DFT results

Formula & Space group & Functional & Bulk resistivity at room temperature [μΩ·cm] \\
\hline
hexagonal IrLaGe & P63/mmc, no. 194 & r²SCAN & 70.5 \\